## PtNi₂Si₃ [R3m], Al_Si center (site 1 of 3), 1 in 12
DFT (LDA) results
remark: doubtful: it includes the strain energy of another functional's geometry
substitution energy: -0.48 eV

## monoclinic Ag₂CO₃, Co_C center, 1 in 6
DFT-r2SCAN results
remark: doubtful
substitution energy: 2.88 eV

## B11 TiAg [P4/nmm], Sb substituting for Ti, 1 in 16
DFT (LDA) results
remark: doubtful: it includes the strain energy of another functional's geometry
substitution energy: -0.33 eV

## BaTiO₃ [C222₁], H_O center (site 5 of 5), 1 in 18
r2SCAN+D3(BJ)-ATM results
substitution energy: 4.55 eV

## RbC2N2I3 [Pmmn], Te substituting for I (1-fold site), 1 in 12
DFT (LDA) results
remark: doubtful: it includes the strain energy of another functional's geometry
substitution energy: 1.57 eV

## Pd₄Zn₂SnGe [P4/mmm], Li_Zn center (8-fold site), 1 in 8
PET-OMat-S (machine-learned potential) results
substitution energy: -0.65 eV

## CsCl-type RuSi, In_Ru center, 1 in 16
AM05 results
remark: doubtful: it includes the strain energy of another functional's geometry
substitution energy: 5.13 eV

## In5GaPSb5 [Cm], Mg substituting for In (site 1 of 5), 1 in 15
DFT (LDA) results
remark: doubtful: it includes the strain energy of another functional's geometry
substitution energy: -0.03 eV

## MnFeAs [F4̄3m], Mo_Mn center, 1 in 8
DFT-r2SCAN results
remark: doubtful
substitution energy: -0.53 eV

## TlInBr₃ [R3], Ga_Tl center (site 1 of 2), 1 in 6
DFT-r2SCAN results
substitution energy: 1.07 eV

## TiW₂NbO₈ [Pmm2], Ta_W center (site 2 of 2), 1 in 4
DFT-PBEsol results
substitution energy: -2.77 eV

## CdZn₃Se₃Te [R3m], Ga_Cd center, 1 in 4
DFT-PBEsol results
substitution energy: 0.95 eV

## HfNiAl [P6̄2m], Fe_Ni center (6-fold site), 1 in 9
DFT-PBEsol results
substitution energy: 0.94 eV

## Ca₄Sn₃GeN₈ [R3̄m], Sb_Sn center, 1 in 6
DFT (LDA) results
remark: doubtful: it includes the strain energy of another functional's geometry
substitution energy: 1.89 eV

## Cd3ZnS4 [P-4m2], Hg substituting for Cd (site 2 of 2), 1 in 12
DFT (LDA) results
remark: doubtful: it includes the strain energy of another functional's geometry
substitution energy: 0.60 eV

## SbTe [P3̄m1], Li_Sb center (site 2 of 3), 1 in 24
r2SCAN+D3(BJ) results
substitution energy: -1.54 eV

## monoclinic Ba₂BiTaO₆, As_Bi center, 1 in 4
r2SCAN+rVV10 results
substitution energy: -0.08 eV

## rhombohedral Sb2Te3 [R-3m], Cr substituting for Sb, 1 in 14
HSE06+D3(BJ) results
substitution energy: -1.10 eV

## Sr₂CaPt₇Al₂ [C2/m], Ge_Al center, 1 in 6
DFT-r2SCAN results
substitution energy: 0.99 eV

## Mg₄Pd₂Sn₅ [P2/m], Sb_Sn center (site 2 of 3), 1 in 15
SCAN+rVV10 results
remark: doubtful: it includes the strain energy of another functional's geometry
substitution energy: 0.11 eV

## HgP2 [Cm], Te substituting for P (site 2 of 2), 1 in 24
HSE06+D3(BJ) results
substitution energy: 1.22 eV

## Pt2B [P63/mmc], Ir substituting for Pt, 1 in 16
BLYP results
remark: doubtful: it includes the strain energy of another functional's geometry
substitution energy: 0.32 eV

## L12 VRh₃, Sb_Rh center, 1 in 24
DFT-PBEsol results
substitution energy: 0.19 eV

## In₃SbTe₆ [P2₁/m], Sn_Sb center, 1 in 4
r2SCAN+D3(BJ) results
substitution energy: -0.25 eV

## HfGeSiN4 [I212121], Al substituting for Si, 1 in 4
DFT-PBEsol results
substitution energy: 1.74 eV

## cubic Laves phase TaCo₂, Al_Co center, 1 in 16
PET-OMat-S (machine-learned potential) results
substitution energy: -0.71 eV

## MgLa₃In₁₂ [P4/mmm], Ba_La center (site 1 of 2), 1 in 6
SG4 results
remark: doubtful: it includes the strain energy of another functional's geometry
substitution energy: 1.09 eV

## Zr5Ir3 [P63/mcm], Hf substituting for Zr (8-fold site), 1 in 20
BLYP results
remark: doubtful: it includes the strain energy of another functional's geometry
substitution energy: -0.07 eV

## SiBi₄Te₇ [P3̄m1], Pb_Bi center (site 1 of 2), 1 in 16
DFT-r2SCAN results
remark: doubtful: it includes the strain energy of another functional's geometry
substitution energy: -0.03 eV

## Ga₂Al₂As₃Sb [P3m1], Si_Al center (site 2 of 2), 1 in 8
DFT-PBEsol results
substitution energy: 1.46 eV

## Ti₂CrCo [Fm3̄m], Nb_Ti center, 1 in 16
DFT-PBEsol results
substitution energy: 0.23 eV

## BaMgAl₃ [I4̄m2], Li_Mg center, 1 in 9
DFT-r2SCAN results
substitution energy: 0.16 eV